Computed values

Within r2SCAN meta-GGA, LuNbO4 [P-4m2] is found to have a lowest optical phonon at the zone centre (negative if imaginary) of -189.2 cm⁻¹.
ZrMoSe$_4$ [P$\bar{6}$m2] was studied in GFN1-xTB (tight binding) (remark: doubtful: it relaxed to a cell whose proportions differ from the given one's by over 8%), where its lowest optical phonon at the zone centre (negative if imaginary) equals 11.53 cm⁻¹.
Within GGA-PBE, B1 HfC (+1.5% biaxial strain in the (110) plane) is found to have a lowest optical phonon at the zone centre (negative if imaginary) of 391.1 cm⁻¹.
Within PET-MAD-S 1.6 (machine-learned potential), BaBrI [F$\bar{4}$3m] is found to have a lowest optical phonon at the zone centre (negative if imaginary) of 77.00 cm⁻¹.
Within PET-OMAD-S (machine-learned potential), Pb$_3$PSb [Pmm2] is found to have a lowest optical phonon at the zone centre (negative if imaginary) of 30.10 cm⁻¹.
Within optB88-vdW, SnPbSTe [P4/mmm] is found to have a lowest optical phonon at the zone centre (negative if imaginary) of -124.0 cm⁻¹.
ScI$_3$ [P$\bar{3}$1m] was studied in PBE+D3(BJ), where its lowest optical phonon at the zone centre (negative if imaginary) equals 51.86 cm⁻¹, its mean electronic relative permittivity equals 5.597, its long-wavelength refractive index (mean over directions) equals 2.366 and its birefringence (extraordinary less ordinary index) equals -0.229.
Hf3SSe5 [P3m1] (at 4 GPa) was studied in r²SCAN+rVV10, where its lowest optical phonon at the zone centre (negative if imaginary) equals 27.89 cm⁻¹.
Within MACE-MPA-0 (machine-learned potential), Ta$_2$Te$_5$ [I4/mmm] is found to have a lowest optical phonon at the zone centre (negative if imaginary) of -48.41 cm⁻¹.
osbornite (TiN) (-0.5% uniaxial strain along [001]) was studied in r2SCAN meta-GGA, where its lowest optical phonon at the zone centre (negative if imaginary) equals 517.2 cm⁻¹.
Within GGA-PBEsol, AlBNAs [R3m] (-2.25% biaxial strain in the (10-10) plane) is found to have a lowest optical phonon at the zone centre (negative if imaginary) of 140.7 cm⁻¹.
natrite (Na$_2$CO$_3$) (+1.5% biaxial strain in the (001) plane, other dimensions held) was studied in r2SCAN meta-GGA, where its lowest optical phonon at the zone centre (negative if imaginary) equals -57.10 cm⁻¹, its mean electronic relative permittivity equals 2.256 and its long-wavelength refractive index (mean over directions) equals 1.502. In experiments on unstrained Na2CO3 (C2/m), the refractive index is 1.535 (powder).
Within PET-OMAD-S (machine-learned potential), hcp K [P6$_3$/mmc] is found to have a lowest optical phonon at the zone centre (negative if imaginary) of 30.78 cm⁻¹.
TaBiCa$_2$O$_6$ [I4/m] was studied in MACE-MPA-0 (machine-learned potential), where its lowest optical phonon at the zone centre (negative if imaginary) equals -190.7 cm⁻¹.
NiAs-type PtBi [P63/mmc] was studied in GGA-PBEsol, where its lowest optical phonon at the zone centre (negative if imaginary) equals 70.14 cm⁻¹.
cotunnite-type BaF$_2$ was studied in r2SCAN meta-GGA, where its lowest optical phonon at the zone centre (negative if imaginary) equals 42.59 cm⁻¹, its mean electronic relative permittivity equals 2.456 and its long-wavelength refractive index (mean over directions) equals 1.567. When it is measured, the refractive index is 1.518 (9-coordinated Ba, at 589 nm, mean over crystal directions if anisotropic). When BaF2 (Fm-3m) is measured, the electronic permittivity is 2.1.